DFT results

We ran rev-vdW-DF2 on Y4RuAg3 (space group P4/mmm) and found that its density of states N(E) averaged over approximately E_F ± 0.2 eV is 0.756 states/eV per atom. We ran DFT-HSE06 on YCo2P2 (space group I4/mmm) (-0.8% biaxial strain in the (100) plane) (remark: without LO-TO splitting) and found that its maximum zone-center phonon frequency (no LO-TO splitting) is 422 cm^-1.